First-principles data

Ni2CoPtSi8 [No. 166], at 6 GPa
functional: PBEsol
atomic volume: 13.1 Å³ per atom

Cd3Au2Sc2 [No. 166], biaxial ε_∥ = -3.6%, (0001) plane
functional: PBEsol
atomic volume: 19.2 Å³ per atom

CoPS3 [No. 12]
functional: rev-vdW-DF2
atomic volume: 17.3 Å³ per atom

CoTi [No. 221]
functional: PBEsol
remark: not the ground state
atomic volume: 12.7 Å³ per atom

RbCs3Se2 [No. 115]
functional: PBEsol
atomic volume: 46.2 Å³ per atom

CoMoV3Ti3 [No. 148]
functional: MACE-MPA-0 (machine-learned potential)
atomic volume: 14.2 Å³ per atom

Mg3SeTe2 [No. 119]
functional: PET-MAD-S 1.6 (machine-learned potential)
atomic volume: 31.1 Å³ per atom

Rh2Pt3Cu2 [R3m]
functional: PBEsol
atomic volume: 13.7 Å³ per atom

Zn3Hg2S4Se [No. 119]
functional: r²SCAN
atomic volume: 22.6 Å³ per atom

ZnMgSe2 [No. 122]
functional: r²SCAN
atomic volume: 24.4 Å³ per atom

Si5Se6 [C2/m]
functional: r²SCAN
atomic volume: 20.9 Å³ per atom

CoTaScSi2 [No. 12], at 4 GPa
functional: SevenNet-l3i5 (machine-learned potential)
atomic volume: 14.7 Å³ per atom